DFT results

| Compound | Symmetry | System | Method | Result |
|---|---|---|---|---|
| PbCd3S4 | Pm, no. 6 | - | PBEsol | volume 26.6 Å³/atom |
| KMnVF6 | P312, no. 149 | ε_biax = -3% in the (0001) plane | r2SCAN | largest spin moment on one atom 4.596 μB; energy relative to the unstrained cell 8.429 meV/atom; mean in-plane stress, positive in tension -2.594 GPa |